Computed values

At the r²SCAN+rVV10 level, the (110) surface of Ag2CdSnTe4 (space group I-42m) (ending in CdSnTe2 over Ag2Te2, from the bulk band edges) shows an electron affinity of 5.00 eV.
At the r²SCAN+U level, the (311) surface of Ni4TiGeO8 (space group F-43m) (top layer half a plane of Ni, then 4 O and Ge, from the bulk band edges) shows an electron affinity of 3.56 eV.
At the r²SCAN level, the (10-10) surface of BiB2O4F (space group P3_2) (top layer F (out of BiF2), then O and Bi, from the bulk band edges) shows an electron affinity of 2.91 eV.
According to HSE, the (010) surface of NaBeB3O6 (space group Pna21) (ending in O over Be, from the bulk band edges) has an electron affinity of 1.31 eV.
At the HSE level, the (110) surface of ordered GaAs0.875P0.125 (space group F-43m) (top layer Ga4As3P, then Ga4As4, from the bulk band edges) shows an electron affinity of 3.83 eV.
At the r²SCAN level, the (001) surface of Sr4Ga(CN2)N3 (space group P2_1/c) (top layer half a plane of Sr, then half a plane of Sr, N, 2 N, Sr, SrGaCN, N, N, SrGaCN, Sr, 2 N, N and 2 Sr, from the bulk band edges) shows an electron affinity of 0.25 eV.
According to r²SCAN, the (10-1) surface of Li3Ba2NbN4 (space group C2/c) (top layer Ba, then N, from the bulk band edges) has an electron affinity of -0.84 eV.
At the HSE level, the (001) surface of CuZnV2O7 (space group C2) (top layer Cu, then O, from the bulk band edges) shows an electron affinity of 4.74 eV.